Calculated properties

We ran r²SCAN+rVV10 on tetragonal BaSnF4 and found that its lowest optical vibration at Γ is 50 cm⁻¹, its highest vibration at Γ, with the longitudinal shift is 460 cm⁻¹ and its least principal static permittivity is 7.67.

We ran r²SCAN+rVV10 on anti-K2NiF4-type Ca4P2O and found that its lowest optical vibration at Γ is 110 cm⁻¹, its highest vibration at Γ, with the longitudinal shift is 513 cm⁻¹ and its mean frequency of the polar vibrations is 141 cm⁻¹.

We ran r²SCAN+rVV10 on Na3Pb2Cl7 [C2/m] and found that its lowest optical vibration at Γ is -47 cm⁻¹ and its highest vibration at Γ, with the longitudinal shift is 263 cm⁻¹.

When As4 Br1 Na1 O6 [P-31m] is calculated with r²SCAN+rVV10, the lowest optical vibration at Γ is 24 cm⁻¹ and the highest vibration at Γ, with the longitudinal shift is 781 cm⁻¹.

We ran r²SCAN+rVV10 on O5 Sb2 Si1 [C2/c] and found that its lowest optical vibration at Γ is 64 cm⁻¹, its highest vibration at Γ, with the longitudinal shift is 1095 cm⁻¹ and its least principal static permittivity is 12.15.

When As1 P1 S3 [C2] is calculated with r²SCAN+D4, the lowest optical vibration at Γ is 52 cm⁻¹ and the highest vibration at Γ, with the longitudinal shift is 493 cm⁻¹.

We ran r²SCAN+rVV10 on Ag1 Cd1 Se2 Tl1 [P2/m] and found that its lowest optical vibration at Γ is 28 cm⁻¹ and its top vibration frequency is 184 cm⁻¹.

We ran DFT (PBE) on Ag1 H1 Pd3 [Pm-3m] and found that its lowest optical vibration at Γ is 127 cm⁻¹ and its highest vibration at Γ, without the longitudinal shift is 279 cm⁻¹.

We ran r²SCAN+rVV10 on Ge1 I3 K1 [Pnma] and found that its lowest optical vibration at Γ is 17 cm⁻¹, its highest vibration at Γ, with the longitudinal shift is 176 cm⁻¹ and its mean frequency of the polar vibrations is 32 cm⁻¹.

When ZrNI [C2/c] is calculated with r²SCAN+D4, the lowest optical vibration at Γ is 28 cm⁻¹ and the highest vibration at Γ, with the longitudinal shift is 652 cm⁻¹.

We ran r²SCAN+rVV10 on RbPd2Se3 [P-3m1] and found that its lowest optical vibration at Γ is 47 cm⁻¹ and its highest vibration at Γ, with the longitudinal shift is 254 cm⁻¹.

We ran r²SCAN+rVV10 on Cl2 Hg1 Li2 S1 [Cmc21] and found that its lowest optical vibration at Γ is 33 cm⁻¹, its highest vibration at Γ, with the longitudinal shift is 428 cm⁻¹ and its mean frequency of the polar vibrations is 59 cm⁻¹.

When RbBe2(BO3)F2 [R32] is calculated with r²SCAN+rVV10, the lowest optical vibration at Γ is 78 cm⁻¹ and the highest vibration at Γ, with the longitudinal shift is 1400 cm⁻¹.

We ran r²SCAN+rVV10 on HgCdP4 [Pc] and found that its lowest optical vibration at Γ is 42 cm⁻¹ and its highest vibration at Γ, with the longitudinal shift is 469 cm⁻¹.

We ran r²SCAN+rVV10 on trigonal K2GeF6 and found that its lowest optical vibration at Γ is 93 cm⁻¹ and its highest vibration at Γ, with the longitudinal shift is 652 cm⁻¹.

We ran r²SCAN+rVV10 on Al1 Cu1 Te2 [I-42d] and found that its lowest optical vibration at Γ is 60 cm⁻¹ and its highest vibration at Γ, with the longitudinal shift is 334 cm⁻¹.

When Sr3BiN [Pm-3m] is calculated with r²SCAN+rVV10, the lowest optical vibration at Γ is 74 cm⁻¹, the highest vibration at Γ, with the longitudinal shift is 345 cm⁻¹ and the mean frequency of the polar vibrations is 99 cm⁻¹.

We ran r²SCAN+rVV10 on Al1 F6 Li1 Na2 [P21/c] and found that its lowest optical vibration at Γ is 100 cm⁻¹ and its highest vibration at Γ, with the longitudinal shift is 707 cm⁻¹.

When As2 Rb2 Zr1 [I-42d] is calculated with r²SCAN+rVV10, the lowest optical vibration at Γ is 18 cm⁻¹ and the highest vibration at Γ, with the longitudinal shift is 297 cm⁻¹.

We ran r²SCAN+rVV10 on Br3 Ca1 I1 Sr1 [Pc] and found that its lowest optical vibration at Γ is 30 cm⁻¹, its highest vibration at Γ, with the longitudinal shift is 243 cm⁻¹ and its mean frequency of the polar vibrations is 54 cm⁻¹.

We ran r²SCAN+rVV10 on S2 Te1 Tl6 [P31m] and found that its lowest optical vibration at Γ is 24 cm⁻¹ and its highest vibration at Γ, with the longitudinal shift is 211 cm⁻¹.

When Na2AgBiBr6 [R3] is calculated with r²SCAN+rVV10, the lowest optical vibration at Γ is 40 cm⁻¹ and the highest vibration at Γ, with the longitudinal shift is 195 cm⁻¹.

We ran DFT (r2SCAN) on In1 K3 Na2 O4 [P21/c] and found that its lowest optical vibration at Γ is -17 cm⁻¹ and its highest vibration at Γ, without the longitudinal shift is 572 cm⁻¹.

We ran DFT (r2SCAN) on Ca1 N1 Ni1 [P42/mmc] and found that its lowest optical vibration at Γ is 120 cm⁻¹.